{"formula": "trigonal YLuAl2O6", "sg": "#164", "case": "(0001) in-plane biaxial strain of -1.2%", "xc": "PBEsol", "minimum optical phonon frequency ω_min at the Γ point (imaginary modes negative) [cm-1]": 95.18}
{"formula": "TiPd4AlI2", "sg": "Imm2", "case": "+2.4% biaxial strain in the (001) plane", "xc": "PBE+D3(BJ)", "a-axis lattice constant [Å]": 3.945, "b [Å]": 4.150, "unit-cell parameter c [Å]": 19.84, "ρ_calc [g/cm3]": 7.713, "mean nearest-neighbour distance [Å]": 2.638, "shortest Pd–neighbor distance in the first coordination shell [Å]": 2.522}
{"formula": "tetragonal Si2CGe", "sg": "#115", "xc": "rev-vdW-DF2", "volume [A^3/atom]": 15.4}
{"formula": "monoclinic Sn2Cd2SSe3", "sg": "#6", "case": "lattice fixed to that of Sn2Ge2SSe3", "xc": "LDA", "density of states within about 0.2 eV of the Fermi energy [states/eV per atom]": 0.098}
{"formula": "wurtzite cadmium(II) selenide", "sg": "#186", "xc": "GW (G₀W₀@PBE)", "calculated E_g (direct) [eV]": 1.336, "measured": "band gap = 1.7 eV (300 K)"}
{"formula": "NaAgCl2", "sg": "R-3m", "xc": "r²SCAN", "energy per atom referenced to the P3m1 atomic arrangement [meV atom⁻¹]": 2.941}
{"formula": "cubic elemental tin (Sn)", "sg": "#221", "xc": "LDA", "density of states within about 0.4 eV of the Fermi energy [states/eV per atom]": 0.549, "max. Γ phonon freq. (computed cell) [cm-1]": 123.8}
{"formula": "tetragonal Hf2HgN2", "sg": "#99", "case": "lattice fixed to that of Ti2HgN2", "xc": "PBEsol", "remark": "doubtful: it relaxed to a cell whose proportions differ from the given one's by over 8%", "calculated E_g [eV]": 0.00}
{"formula": "monoclinic Mg2Cd2ZnHgTe6", "sg": "#5", "xc": "r²SCAN", "volume [A^3/atom]": 33.6}
{"formula": "rhombohedral Pb2SSe", "sg": "#166", "case": "(0001) in-plane biaxial strain of -0.75%", "xc": "PET-MAD-S 1.6 (machine-learned potential)", "strain energy E_s [meV atom⁻¹]": 0.633, "avg. in-plane stress (+ = tension) [GPa]": -0.487}
{"formula": "cubic Sn3Si5", "sg": "#215", "case": "2 GPa", "xc": "PBE+D3(BJ)", "remark": "doubtful", "electron band mass [m₀]": 0.18}
{"formula": "AlWN2", "sg": "Imm2", "xc": "PBEsol", "density of states within about 0.2 eV of the Fermi energy [states/eV per atom]": 0.324, "average electron speed at the Fermi level [10⁵ m/s]": 3.827}
{"formula": "rhombohedral AgLiBi2O6", "sg": "#146", "xc": "WC", "calculated E_g [eV]": 0.00}
{"formula": "trigonal Ag2ClI", "sg": "#156", "xc": "PET-MAD-S 1.6 (machine-learned potential)", "single-crystal elastic constant C11 [GPa]": 35.65, "single-crystal elastic constant C12 [GPa]": 30.29, "single-crystal elastic constant C13 [GPa]": 25.20, "single-crystal elastic constant C33 [GPa]": 34.49, "single-crystal elastic constant C44 [GPa]": 0.55}
{"formula": "orthorhombic Zr3MoN4", "sg": "#65", "case": "+1.5% uniaxial strain parallel to [010]", "xc": "PBEsol", "volume [A^3/atom]": 11.4}
{"formula": "tetragonal K3Re2OBr10", "sg": "#139", "xc": "LAK", "density of states within about 0.4 eV of the Fermi energy [states/eV per atom]": 0.222, "spin polarisation in the vicinity of the Fermi level [%]": -53.50, "largest local spin magnetic moment μ_spin [μB]": 1.359}
{"formula": "trirutile-type nickel tantalate", "case": "in the ferromagnetic phase", "xc": "PBEsol+U", "calculated E_g [eV]": 2.63}
{"formula": "MnI2", "sg": "C2/m", "xc": "LDA", "largest local spin magnetic moment μ_spin [μB]": 4.165, "measured": "MnI2 (trigonal, P-3m1): ordered moment = 4.6 μB (for Mn, 1.3 K)"}
{"formula": "Zn2AsBr", "sg": "P2", "case": "+0.8% biaxial strain in the (001) plane", "xc": "PET-MAD-S 1.6+D3(BJ) (machine-learned potential)", "strain energy E_s [meV atom⁻¹]": 0.657, "avg. in-plane stress (+ = tension) [GPa]": 0.563}
{"formula": "rhombohedral TlAlPAs", "sg": "#160", "xc": "PBE", "heat of formation [eV per atom]": -0.13}
{"formula": "Mo2PtAg", "sg": "Pmm2", "xc": "revPBE", "density of states within about 0.2 eV of the Fermi energy [states/eV per atom]": 0.568}
{"formula": "tetragonal Dy12Co2In3", "sg": "#139", "xc": "PBE", "heat of formation [eV per atom]": -0.27}
{"formula": "cubic potassium tin triiodide", "case": "4 GPa", "xc": "r²SCAN", "volume [A^3/atom]": 40.7}
{"formula": "trigonal In3NPAs", "sg": "#156", "xc": "PBEsol", "heat of formation [eV per atom]": 0.04}